Calculated properties

ωB97M-V//ωB97X-D3(BJ) gives the gas-phase dissociation Ga(AsH3) → Ga + AsH3 (remark: not checked against measurements) a bond dissociation energy at 0 K of 0.08 eV.
r²SCAN on HSE06 geometries predicts that Y on Hf's site in monoclinic HfO2 (P21/c) (charge 0, spin 1/2, about C1 symmetry, nucleus: Hf with 7 O at 2.04 to 2.22 Å, 2.14 Å from the atom with the most spin, mean of 2 alike) (remark: a lower, rearranged state exists; the isotropic part lacks core polarization) has a ¹⁷⁷Hf isotropic hyperfine parameter a_iso of -16.5 MHz and a dipolar ¹⁷⁷Hf hyperfine coupling constant T (A∥ = a_iso + 2T) of -0.58 MHz.
r²SCAN with spin–orbit coupling gives InMg3 (R-3m, No. 166) (after r2SCAN structural relaxation) a v_F (Fermi-surface average) of 9.43 ×10⁵ m/s.
rev-vdW-DF2 predicts that Cu_Se defect in a free-standing 2H-WSe2 monolayer (remark: not checked against measurements) has a formation energy when neutral (from fcc Cu and solid Se) of 3.44 eV.
LAK on r²SCAN geometries predicts that an In atom (bonded to 5 O; 2.66 Å from the defect) at interstitial H (charge +1; as a hydroxyl; nearest metals Ga at 2.3 Å, In at 2.7 Å, In at 2.8 Å, Ga at 2.8 Å and In at 3.0 Å) in InGaZnO4 with an amorphous structure (remark: such values missed their lab check, which had only other elements; a learned potential made the glass) has a QCC C_Q for In-115 of -188 MHz.
transition-state theory on rev-vdW-DF2//r²SCAN+rVV10 predicts that the reaction SiH2(g) + CH3* → CH2(SiH3)* (insertion in a surface bond) at a surface Si atom at a step's edge on otherwise H-passivated 4H-SiC(000-1) surface with bilayer-high steps (adjacent Si-H group, surface supercell of 2.62 nm²) (remark: not checked against measurements) has a log10 of the surface reaction rate constant in s⁻¹, starting from the adsorbed state, at 1100 °C of 9.2.
r²SCAN-D4//ωB97X-D3(BJ) gives the gas-phase ion-pair formation e⁻ + HfCp2(OH)2 → HfCp2(OH)⁺ + OH⁻ + e⁻ (remark: not checked against measurements) a thermodynamic energy threshold E_thr at 0 K of 8.73 eV.
LAK gives an N vacancy in a stack of amorphous HfO2 and amorphous SiO2 between TiN(001) electrodes with 1.7 more O per nm² (4.2 Å inside the electrode from interface 1 (with the amorphous HfO2), at a site bonded to 6 Ti, 8.6×10¹³ per cm²) (remark: one site in one model; only its sign was checked against measurements) a shift in electron barrier height (positive if the EWF increases) of -0.01 eV.
ωB97M-V/C-PCM//B3LYP-D4 predicts that the aqueous cleavage of the Si-O bond of SiF3-OGe(OH)3 (a cluster model of SiGe's oxide) by water (helped by H3PO4) (with 3 extra explicit water molecules and 1 M etchant, via an associative route) (remark: this method missed its lab check) has a ΔG(separated reactants → reactant complex) at 25 °C of 39.8 kJ mol⁻¹, an activation free energy from the separated reactants to the first transition state (Si–O bond formation) at 25 °C of 44.8 kJ mol⁻¹, a ΔG of the first intermediate (adduct) vs. separated reactants at 25 °C of 10.0 kJ mol⁻¹, a ΔG of TS2 vs. separated reactants (Si–O formation, 25 °C) of 39.7 kJ mol⁻¹, a relative Gibbs energy of the adduct INT2 (25 °C, separated reactants as zero) of 30.7 kJ mol⁻¹ and a Gibbs free energy of TS3 (Si-O bond cleavage and H transfer) relative to the separated reactants at 25 °C of 41.9 kJ mol⁻¹.
r²SCAN with spin–orbit coupling + Boltzmann transport with a constant relaxation time gives C15 Ir2Y (Fd-3m, No. 227) (after r2SCAN structural relaxation) (remark: the same calculation in r2SCAN missed its lab check on Hall coefficients for a constant mean free path; the mean Hall coefficient's sign depends on the scattering that is assumed) an ordinary Hall coefficient for ω_cτ ≪ 1 at 295 K (R_H < 0 for electrons) of -15.9 ×10⁻¹⁰ m³/C.
B3LYP-D4/C-PCM gives the aqueous cleavage of the Si-H bond of Si(GeH3)2(OH)-H (a cluster model of SiGe) by OH⁻ (3 further explicit waters, etchant at 1 mol/L, associative path) (remark: this method missed its lab check) a free-energy increase ΔG at 25 °C between the two states identified by ωB97M-V as setting the barrier of 80.0 kJ mol⁻¹.
rev-vdW-DF2 gives adsorbed CH2OH on the Mo–Si-terminated t-MoSi2(110) surface (t = tetragonal) a Bader charge on the adsorbate (net) of -0.64 e, a ΔΦ upon adsorption (1 adsorbate per 1.25 nm²) of -0.30 eV and a highest harmonic wavenumber of the adsorbate of 3580 1/cm.
r²SCAN+rVV10 predicts that layered hexagonal GaN alloyed with Gd (41.7% of the cation sublattice), flat layers imposed (zero stress, one Ga28Gd20N48 special quasirandom structure (SQS)) has a volume per cation of 28.27 Å^3 and a lattice parameter ratio c/a of 1.337.
r²SCAN ΔSCF on HSE06 geometries gives an Al atom (bonded to 5 O at 1.76 to 2.17 Å; 5.2 Å into the amorphous Al2O3 from the interface) in a stack of Al2O3/As-terminated In0.5Ga0.5As(001) (remark: atoms' shifts narrowly missed their lab check; one small model of the interface; the alloy is an ordered stand-in; the frozen core made Al's shifts 12% off in test molecules) an Al 2p BE shift (reference: mean peak position inside the amorphous Al2O3 film) of -0.04 eV.
ωB97M-V/SMD//B3LYP-D4 predicts that the cleavage of the Sn–O bond by H2O2 (O–O bond retained) in water for the Sn(OH)3-OSn(OH)3 cluster model of SnO2 (plus 3 explicit H2O, etchant conc. 1 M, route beginning with attachment of the incoming group to the metal) (remark: this method missed its lab check; includes the metal's uptake of water; the metal may hold too few waters; forms with a further bridge, which can be much lower, were left out) has a relative electronic energy of the pre-reactive complex (separated reactants set to zero) of -156.1 kJ mol⁻¹, a ΔE‡_el (separated reactants → TS1, Sn-O bond formation) of -112.2 kJ mol⁻¹, an electronic energy of the first intermediate (bond intact, new non-water ligand on the metal) relative to the separated reactants of -149.9 kJ mol⁻¹, a ΔE(TS2, H transfer) relative to separated reactants of -122.5 kJ mol⁻¹, an IM2 electronic energy vs. isolated reactants (non-water ligand added to metal, target bond unbroken) of -148.2 kJ mol⁻¹ and an electronic energy of TS3 (Sn-O bond cleavage) relative to the separated reactants of -104.0 kJ mol⁻¹.
LDA predicts that layered hexagonal Ga0.75Sc0.25N alloyed with Lu (8.33% of the cation sublattice), flat layers imposed (zero stress, one Ga32Sc12Lu4N48 special quasirandom structure (SQS)) (remark: not checked against measurements) has a cell parameter a of 3.437 Å and a lattice constant c of 4.527 Å.